Computed values

amorphous GaZnO_x (Ga/Zn = 5/1), Ga atom (bonded to 4 O at 1.80 to 1.90 Å) (the higher in coupling of 2 such), pristine, quenched model 3 by r2SCAN with semicore states (remark: such values missed their lab check; a learned potential made the glass) => quadrupole interaction constant C_Q of the ⁷¹Ga nucleus 18.8 MHz
Ga2O3 with an amorphous structure, Ga atom (bonded to 4 O; 3.90 Å from the defect) at an O vacancy with one H 3.0 Å away (charge -1; as H on metal; the missing O was bonded to 3 Ga; the metals nearest to the vacant site are Ga at 1.0 Å, Ga at 1.8 Å, Ga at 2.5 Å, Ga at 3.0 Å and Ga at 3.2 Å) by HSE06 on r2SCAN geometries (remark: such values missed their lab check; a learned potential made the glass; metals trap two of the electrons; includes a lasting rearrangement of the glass; the sign means little, as η is near 1) => quadrupole interaction constant C_Q of the ⁷¹Ga nucleus -12.4 MHz